Simulation summary

compound & symmetry & theory & remark & result \\
\hline
HgGaAlTe₂Se₂ & C2 & r2SCAN+rVV10 & - & theoretical lowest direct bandgap including spin-orbit interaction 1.02 eV \\
NaTl₂F₇ & R-3m & DFT (r2SCAN) & - & m_e* 0.50 m₀ \\
Rb₄CdF₆ & R-3c & DFT (r2SCAN) & - & energy above the convex hull 1 meV/atom; atomization energy per atom 3.65 eV per atom; calculated density 4.29 g/cm^3 \\
Hf8C4N & R-3m & DFT (r2SCAN) & - & volume-normalised absorption cross-section of a small spherical particle in water over 400–700 nm 18 μm²/μm³; volume-normalised absorption cross-section of a small spherical particle in water over 700–1350 nm 7.0 μm²/μm³ \\
Sc6Al2ON & Fm-3m & DFT (r2SCAN) & - & CIELAB lightness L* 79; a* coordinate in CIELAB color space -3; CIELAB yellow-blue coordinate b* 0.00; CIE 1976 a,b chroma 3 \\
Y₂NiAuAl₄ & Amm2 & DFT (r2SCAN) & - & minimum Ni–Al interatomic distance 2.46 Å; minimum Au–Al interatomic distance 2.60 Å; minimum Y–Ni interatomic distance 2.83 Å; minimum Y–Au interatomic distance 2.90 Å \\
Na₃PmBi₂Te₆ & C2/m & hybrid DFT (HSE06) & 4f levels left out & theoretical E_g 2.24 eV \\
La₃NiPt₂ZnSn₂ & Amm2 & DFT (r2SCAN) & - & ΔH_f -0.93 eV per atom \\
Pd₈Al₂Sb & C2/m & DFT (r2SCAN) & - & 4d-projected electron count per Pd site in the occupied bands 9.4; occupied Pd 4d band center relative to the Fermi level -3.02 eV; 3p-projected electron count per Al site in the occupied bands 2.0; occupied Al 3p band center relative to the Fermi level -3.90 eV; 5s-projected electron count per Sb site in the occupied bands 1.5; occupied Sb 5s band center relative to the Fermi level -10.28 eV \\
NbNi₆Sb & Pmm2 & DFT (r2SCAN) & - & 4d-projected electron count per Nb site in the occupied bands 4.4; occupied Nb 4d band center relative to the Fermi level -3.18 eV; 3d-projected electron count per Ni site in the occupied bands 8.9; occupied Ni 3d band center relative to the Fermi level -2.10 eV; 5s-projected electron count per Sb site in the occupied bands 1.5; occupied Sb 5s band center relative to the Fermi level -11.31 eV \\
CaC2-type CeC₂ & - & DFT (r2SCAN) & metallic, and in good metals electrons carry most of the heat & bulk-to-shear modulus ratio 2.00; P-wave velocity V_P 4.82 km/s; v_t 2.64 km/s; average elastic wave velocity v_m 2.94 km/s; Debye temperature T_D 351 K; lower limit of lattice thermal conductivity 0.90 W/mK \\
La5IrAu2N & Cmc21 & DFT (r2SCAN) & - & minimum La–N interatomic distance 2.25 Å; minimum La–Ir interatomic distance 2.77 Å; minimum La–Au interatomic distance 3.15 Å \\
Ac3NpO7 & Cmcm & DFT (r2SCAN) & - & atomic volume 17.5 Å3/atom \\
Ru2SnGe & P4/mmm & DFT (r2SCAN) & - & interband imaginary permittivity ε″ at 3 eV 13; interband imaginary permittivity ε″ at 5 eV 7.6 \\
Cu2WO4 & P-1 & DFT (r2SCAN) & - & elastic modulus c44 24.3 GPa; elastic modulus c55 26.7 GPa; elastic modulus c66 27.4 GPa; elastic modulus c14 -0.5 GPa; elastic modulus c15 -14.5 GPa; elastic modulus c16 -35.1 GPa \\
HfTiRu & Amm2 & DFT (r2SCAN) & - & worst-axis resistivity scaling figure of merit ρ_0 × λ 19.3 ×10⁻¹⁶ Ω m² \\
Au₂O(TeO₃)₂ & Pba2 & r2SCAN+rVV10 & - & bulk-to-shear modulus ratio 2.16; P-wave velocity V_P 3.00 km/s; v_t 1.61 km/s; average elastic wave velocity v_m 1.79 km/s; Debye temperature T_D 218 K; lower limit of lattice thermal conductivity 0.58 W/mK \\
C2O2Cl2 & Pbca & r2SCAN+rVV10 & - & atomic volume 17.4 Å3/atom \\
LaRh₂Pd₃ & Cmmm & DFT (r2SCAN) & - & 4d-projected electron count per Pd site in the occupied bands 9.2; occupied Pd 4d band center relative to the Fermi level -3.03 eV \\
Mn₆Si₂B & P-62m & DFT (r2SCAN) & - & interband imaginary permittivity ε″ at 0.5 eV 45; interband imaginary permittivity ε″ at 0.75 eV 23; interband imaginary permittivity ε″ at 1 eV 25; interband imaginary permittivity ε″ at 1.25 eV 27; interband imaginary permittivity ε″ at 1.5 eV 24; interband imaginary permittivity ε″ at 2 eV 20 \\
Pr2Y2BBr5 & C2/m & hybrid DFT (HSE06) & 4f levels left out & theoretical E_g 0.00 eV \\
Sr₂OIF & Cmme & r2SCAN+rVV10 & - & energy offset between the first and second valence bands 0.27 eV \\
InBi & P6₃mc & r2SCAN+rVV10 & - & orbital-resolved DOS at E_F for In 5s (eV⁻¹ per In atom) 0.001; orbital-resolved DOS at E_F for In 5p (eV⁻¹ per In atom) 0.007; orbital-resolved DOS at E_F for Bi 6s (eV⁻¹ per Bi atom) 0.001; orbital-resolved DOS at E_F for Bi 6p (eV⁻¹ per Bi atom) 0.033 \\
PS & P2₁/c & hybrid DFT (HSE06) & - & theoretical E_g 3.15 eV \\